Computed values

TM gives ZrTiAg (I4mm) (-1% uniaxial strain along [100]) a density of states within about 0.2 eV of the Fermi level of 0.702 states/eV per atom, a mean Fermi velocity of 3.202 10⁵ m/s, an energy relative to the unstrained cell of 0.601 meV/atom and a uniaxial stress, positive in tension of -1.016 GPa.